Calculated properties

1. Zr₄Fe (I4/m, No. 87): r2SCAN bulk elastic modulus 96 GPa
2. LaGaAl₂ (Cmcm, No. 63): r2SCAN bulk elastic modulus 67 GPa
3. CuAuSe₃S (P2₁/m, No. 11): r2SCAN bulk elastic modulus 40 GPa
4. Ti₃VRh₁₂ (P4/mmm, No. 123): r2SCAN bulk elastic modulus 259 GPa
5. ZnMn₃Cr₈S₁₆ (R3m, No. 160): r2SCAN bulk elastic modulus 90 GPa
6. RbKFe₂S₄ (C2, No. 5): r²SCAN+rVV10 bulk elastic modulus 23 GPa
7. PtAg₅Zn₆ (Immm, No. 71): r2SCAN bulk elastic modulus 113 GPa
8. Ba(SCN)₂ (C2/c, No. 15): r2SCAN bulk elastic modulus 19 GPa